| formula | system | functional | remark | smallest bond length d(Al–Ru) [angstrom] | maximum bond distance r_max(Al–Ru) [angstrom] | shortest Al-Al bond distance [angstrom] | Al-Al bond length (max) [angstrom] | distance from surface Al to the bonded W atom of the adsorbate [angstrom] |
|---|---|---|---|---|---|---|---|---|
| clean RuAl(110) surface | surface Al atom (bonded to 6 Ru and 4 Al, and to W of the adsorbate; 0.1 Å below the adsorbate-free surface's top heavy atom) beside reacted W(CO)6 (split into C4O4W (on Al and Ru) and 2 × CO (on Ru)), coverage 1.00 per nm² | r2SCAN+rVV10 | other products may be lower | 2.52 | 2.63 | 2.92 | 3.00 | 2.75 |